crystal & symmetry & method & remark & result \\
\hline
intermetallic Mg$_3$Cu$_{13}$ & P4mm & DFT (r2SCAN) & - & mean Bader charge (Mg) 1.58 e; mean Bader charge (Cu) -0.37 e \\
Co3CuN & Pm-3m & r2SCAN + spin-orbit coupling & - & spin magnetisation 1.11 T \\
intermetallic YScRuPd & F$\bar{4}$3m & DFT (r2SCAN) & - & electrons per atom (filled shells, Y 4d) 2.1; band centre from the Fermi level (filled shells, Y 4d) -2.43 eV; electrons per atom (filled shells, Sc 3d) 1.7; band centre from the Fermi level (filled shells, Sc 3d) -2.04 eV; electrons per atom (filled shells, Ru 4d) 7.6; band centre from the Fermi level (filled shells, Ru 4d) -1.73 eV \\
Cs2Ag2HfTe4 & C222 & r2SCAN + spin-orbit coupling & - & valence spin splitting 11 meV; valence spin splitting coefficient α 0.17 eV Å; conduction spin splitting 0.00 meV; conduction spin splitting coefficient α 0.19 eV Å \\
Sr4N2HI & R-3m & r2SCAN shifted to the HSE06 gap & - & refractive index at long wavelengths 2.21; electronic permittivity 4.86; refractive index at 589 nm 2.36; birefringence at long wavelengths 0.061; birefringence at 589 nm 0.091; Abbe number 8.8 \\
lanthanum gold indium germanide LaAu$_2$InGe & P4/nmm & DFT (r2SCAN) & - & elastic constant (C11) 142 GPa; elastic constant (C12) 45.9 GPa; elastic constant (C13) 84.7 GPa; elastic constant (C33) 134 GPa; elastic constant (C44) 44.2 GPa; elastic constant (C66) 32.9 GPa \\
high-temperature LiTa$_3$O$_8$ & Pmma & DFT (r2SCAN) & - & distance to the next valence band 0.00 eV \\
intermetallic PdPtBi$_4$ & P2$_1$/c & r2SCAN+rVV10 & - & states at Fermi level with spin-orbit coupling 0.28 per eV per atom \\
Na3Ho3SnS8 & R-3m & hybrid DFT (HSE06) & 4f levels left out & calculated least direct gap 1.70 eV; calculated band gap with spin-orbit coupling 1.64 eV; calculated least direct gap with spin-orbit coupling 1.64 eV \\
YbZrSi$_2$O$_7$ & C2 & r2SCAN + spin-orbit coupling & - & r2SCAN gap with the coupling 0.26 eV \\
intermetallic Mg$_4$Pd$_2$Zn & P4/mmm & DFT (r2SCAN) & - & interband ε2 (3 eV) 4.6; interband ε2 (5 eV) 3.0 \\
sodium tin antimonide Na$_8$SnSb$_4$ & Fd$\bar{3}$m & r2SCAN+rVV10 & - & calculated band gap 0.5 eV \\
La3ScIn12 & P4/mmm & DFT (r2SCAN) & - & states at the Fermi level 0.52 per eV per atom \\
CaZrBi2 & R-3m & r2SCAN+rVV10 & - & reflectance (450 nm) 40 %; reflectance (550 nm) 34 %; reflectance (633 nm) 33 %; reflectance (650 nm) 33 % \\
potassium protactinium plutonium oxide K$_2$PaPuO$_6$ & P4/mmm & r2SCAN+U & - & mean Bader charge (K) 0.85 e; mean Bader charge (Pa) 2.97 e; mean Bader charge (Pu) 2.63 e; mean Bader charge (O) -1.22 e \\
C6H10CoN2O8 & C2/c & hybrid DFT (HSE06) & - & sizes of the largest moments within atomic spheres (Co) 2.63 μB \\